Computed values

| Formula | Space group | Case | Theory | Remark | Largest principal value of the r2SCAN+U BTE lattice thermal conductivity tensor at room temperature [W/mK] | Directionally averaged isotopically pure lattice thermal conductivity κ_lat at room temperature from the Boltzmann transport equation with r²SCAN+U [W/mK] | r2SCAN+U phonon thermal conductivity in the a direction at room temperature from Boltzmann transport theory [W/mK] | b-axis lattice thermal conductivity κl at room temperature from Boltzmann transport theory at the r²SCAN+U level [W/mK] | κL along c at room temperature (r2SCAN+U, phonon BTE) [W/mK] |
|---|---|---|---|---|---|---|---|---|---|
| ZrWO4 | R-3m | temperature: 300 | r2SCAN+U | without scattering by spins | 17.13 | 16.56 | 17.13 | 17.13 | 15.08 |
| NiMo(BO3)2 | R-3, no. 148 | temperature: 300 | r2SCAN+U | without scattering by spins | 18.98 | 18.44 | 18.98 | 18.98 | 15.18 |
| mercury nickel oxide HgNiO2 | R-3m, no. 166 | temperature: 300 | r2SCAN+U | without scattering by spins | 29.53 | 21.87 | 17.27 | 17.27 | 29.53 |